{"formula": "LaSbO₄ (lanthanum orthoantimonate)", "sg": "I4₁/a", "xc": "r²SCAN", "energy of formation [eV per atom]": -2.59}
{"formula": "Nb₄Mo₃Ni₂", "sg": "P3̄m1", "case": "under uniaxial strain of -2.25% in the [11̄00] direction", "xc": "r²SCAN", "volume [Å³ per atom]": 15.6}